Calculated properties

HgMg5Se2Te4 (space group P3m1) | PET-OMat-S (machine-learned potential) | polycrystalline shear modulus in the Voigt-Reuss-Hill approximation: 12.36 GPa | E_Hill: 33.34 GPa | elastic tensor component C11: 54.34 GPa | elastic tensor component C12: 31.14 GPa | elastic tensor component C13: 24.32 GPa | elastic tensor component C33: 62.26 GPa
orthorhombic Ag2PdSn (space group Pmmn, No. 59) | PET-OMat-S (machine-learned potential) | polycrystalline shear modulus in the Voigt-Reuss-Hill approximation: 20.85 GPa | E_Hill: 58.20 GPa
NbCo2Ru (space group P4/mmm) | SevenNet-0 (machine-learned potential) | polycrystalline shear modulus in the Voigt-Reuss-Hill approximation: 56.10 GPa | E_Hill: 155.3 GPa | elastic tensor component C11: 297.8 GPa | elastic tensor component C12: 204.6 GPa | elastic tensor component C13: 194.1 GPa | elastic tensor component C33: 250.3 GPa
InGa3Te4 (space group P3m1) | SevenNet-l3i5+D3(BJ) (machine-learned potential) | polycrystalline shear modulus in the Voigt-Reuss-Hill approximation: 11.45 GPa | E_Hill: 30.29 GPa | elastic tensor component C11: 58.52 GPa | elastic tensor component C12: 28.52 GPa | elastic tensor component C13: 15.37 GPa | elastic tensor component C33: 34.50 GPa
tetragonal MoPd2NiGe2 (space group P-4m2, No. 115) | MACE-MPA-0 (machine-learned potential) | polycrystalline shear modulus in the Voigt-Reuss-Hill approximation: 25.97 GPa | E_Hill: 73.58 GPa | elastic tensor component C11: 163.1 GPa | elastic tensor component C12: 142.8 GPa | elastic tensor component C13: 121.7 GPa | elastic tensor component C33: 228.9 GPa
hexagonal NaAuHg (space group P-6m2, No. 187) | SevenNet-0 (machine-learned potential) | polycrystalline shear modulus in the Voigt-Reuss-Hill approximation: 11.77 GPa | E_Hill: 30.94 GPa | elastic tensor component C11: 75.16 GPa | elastic tensor component C12: 43.84 GPa | elastic tensor component C13: 16.89 GPa | elastic tensor component C33: 19.76 GPa
monoclinic InGaAlN3 (space group Cm, No. 8) | PBEsol | polycrystalline shear modulus in the Voigt-Reuss-Hill approximation: 88.07 GPa | E_Hill: 225.8 GPa | Poisson's ratio (Hill): 0.282 | estimated Vickers hardness (empirical correlation): 13.30 GPa | longitudinal wave velocity of the polycrystalline aggregate: 7.116 km s⁻¹
W2MoO9 (space group Cmmm) | PET-OMAD-S (machine-learned potential) | polycrystalline shear modulus in the Voigt-Reuss-Hill approximation: 108.1 GPa | E_Hill: 268.3 GPa
orthorhombic Cd4PTe2Br (space group Pmm2, No. 25) | PET-OMat-S+D3(BJ) (machine-learned potential) | polycrystalline shear modulus in the Voigt-Reuss-Hill approximation: 10.12 GPa | E_Hill: 27.48 GPa
trigonal HfZr3Ti2N6 (space group P-3m1, No. 164) | SevenNet-l3i5 (machine-learned potential) | polycrystalline shear modulus in the Voigt-Reuss-Hill approximation: 124.8 GPa | E_Hill: 321.6 GPa | elastic tensor component C11: 412.6 GPa | elastic tensor component C12: 173.8 GPa | elastic tensor component C13: 183.8 GPa | elastic tensor component C33: 372.6 GPa
tetragonal ScGa2AlN4 (space group P-42m, No. 111) | MACE-MPA-0+D3(BJ) (machine-learned potential) | polycrystalline shear modulus in the Voigt-Reuss-Hill approximation: 77.82 GPa | E_Hill: 202.4 GPa | elastic tensor component C11: 248.4 GPa | elastic tensor component C12: 144.2 GPa | elastic tensor component C13: 140.6 GPa | elastic tensor component C33: 190.8 GPa
CsRbAu2 (space group Fm-3m) | PET-OMAD-S (machine-learned potential) | polycrystalline shear modulus in the Voigt-Reuss-Hill approximation: 8.20 GPa | E_Hill: 20.98 GPa | elastic tensor component C11: 23.97 GPa | elastic tensor component C12: 11.85 GPa | elastic tensor component C44: 10.03 GPa | Poisson's ratio (Hill): 0.280
monoclinic HfGeSi2O8 (space group C2, No. 5) | SevenNet-l3i5+D3(BJ) (machine-learned potential) | polycrystalline shear modulus in the Voigt-Reuss-Hill approximation: 19.01 GPa | E_Hill: 36.55 GPa | Poisson's ratio (Hill): -0.039 | longitudinal wave velocity of the polycrystalline aggregate: 3.109 km s⁻¹ | S-wave velocity of the polycrystalline material: 2.239 km s⁻¹ | Debye temperature derived from elastic moduli: 286.7 K
cubic RbPbBr3 | revPBE+D3(BJ) | polycrystalline shear modulus in the Voigt-Reuss-Hill approximation: 9.07 GPa | E_Hill: 23.73 GPa | elastic tensor component C11: 51.31 GPa | elastic tensor component C12: 5.25 GPa | elastic tensor component C44: 4.29 GPa
tetragonal KMn2As2 (space group I4/mmm, No. 139) | MACE-MPA-0 (machine-learned potential) (remark: not the ground state) | polycrystalline shear modulus in the Voigt-Reuss-Hill approximation: 21.59 GPa | E_Hill: 52.73 GPa | elastic tensor component C11: 56.81 GPa | elastic tensor component C12: 23.07 GPa | elastic tensor component C13: 17.95 GPa | elastic tensor component C33: 52.57 GPa
rock-salt GaN | r2SCAN | polycrystalline shear modulus in the Voigt-Reuss-Hill approximation: 164.5 GPa | E_Hill: 403.4 GPa | elastic tensor component C11: 375.5 GPa | elastic tensor component C12: 180.5 GPa | elastic tensor component C44: 233.6 GPa [observed: GaN (P63mc): shear modulus 118 GPa, Young's modulus 294 GPa]